Computed values

| Crystal | Functional | Remark | Adsorption energy relative to the gas-phase atom after incorporation into or restructuring of the surface [eV] |
|---|---|---|---|
| a single Mo adatom on Cu(100) with Au in a quarter of its top layer | r2SCAN+rVV10 | this method missed its lab check on metal adatoms; the added element's arrangement is assumed; one such structure, met by chance | -3.223 |
| Ru monomer on a pseudomorphic Cu monolayer supported on Ru(0001) | r2SCAN+rVV10 | this method missed its lab check on metal adatoms; the added element's arrangement is assumed; one such structure, met by chance | -5.298 |
| isolated Co atom on Cl–Si(111) with one Cl bonded to every outermost Si atom | r2SCAN+rVV10 | this method missed its lab check on metal adatoms; one such structure, met by chance | -3.294 |